1. sulfur on Co sites in the CoAl(110) / Si-terminated 3C-SiC(111) coincidence interface, substituting on the most open Co site, one solute atom per 0.90 nm², matched at 8:11 surface cells, rotated by 12.4°, SiC strained by 3.1% and -3.3%: DFT (r2SCAN) (remark: not checked against measurements; an idealized interface, with no sites tried inside the SiC; the host has moments that may be an artifact; the interface was relaxed in a higher electronic state) segregation energy E_seg (zero: solute substituting in bulk CoAl, negative: bound) -2.21 eV